{"compound": "GeIr2Se2S", "space_group": "Pc", "method": "r²SCAN+rVV10", "calculated min. direct gap [eV]": 0.95}
{"compound": "DyHS", "space_group": "P-6m2", "method": "self-consistent phonons (a learned potential corrected by PBEsol, on DFT's structure as the potential relaxed it when warm)", "SCPH phonon free energy at 300 K using a machine-learned potential corrected to PBEsol [meV per atom]": 60.1, "V_atom (300 K, SCPH, PBEsol-corrected machine-learned force field) [A^3/atom]": 14.71, "300 K anharmonicity metric σ computed by SCPH with a machine-learned force field corrected to PBEsol": 0.27}
{"compound": "Ti2H", "space_group": "Pn-3m", "method": "r2SCAN", "bulk resistivity at room temperature [μΩ-cm]": 40.2}
{"compound": "Ba(SCN)2", "space_group": "I4cm", "method": "r2SCAN", "density ρ [g/cc]": 2.68, "cohesive energy [eV per atom]": 5.20}